- BiFTe (P3m1, no. 156): TASK theoretical smallest direct gap 1.899 eV
- C₁₀H₄Br₂N₄S₄ (P2₁/c, no. 14), at 2 GPa: HSE06+D3(BJ) theoretical smallest direct gap 1.923 eV, hole mass (harmonic mean over directions) 1.014 m_e
- CLu₂N₂O₂ (P-3m1, no. 164): r2SCAN0 theoretical smallest direct gap 6.133 eV
- CH₄N₂Te (Pnma, no. 62): evGW0@r2SCAN theoretical smallest direct gap 5.125 eV
- Mg2Zn3S2Se3 (Imm2), -1% biaxial strain in the (010) plane: HSE06 theoretical smallest direct gap 2.978 eV, hole mass (harmonic mean over directions) 0.542 m_e, energy relative to the unstrained cell 1.596 meV/atom, mean in-plane stress, positive in tension -1.116 GPa
- AlIn₂N₄Sc (P4/mmm, no. 123): PBEsol theoretical smallest direct gap 1.412 eV
- Ca8Te3SeCl8 (C2/m): HSE06 theoretical smallest direct gap 2.479 eV
- 21H-carborundum, -1% biaxial strain in the (0001) plane: GFN1-xTB (tight binding) theoretical smallest direct gap 2.780 eV [measured: unstrained SiC (3C, F-43m): smallest direct gap 6.0 eV (298 K)]
- Ca₅MgSe₆ (P-62m, no. 189): GLLB-SC theoretical smallest direct gap 4.520 eV
- oxygen difluoride (OF₂) (Pnma, no. 62), at 4 GPa: r²SCAN theoretical smallest direct gap 3.050 eV
- AgLuO₂ (P6₃/mmc, no. 194): PBEsol+U+D3 theoretical smallest direct gap 2.245 eV
- AlLa₂O₆Sc (I4/m, no. 87): LDA theoretical smallest direct gap 3.474 eV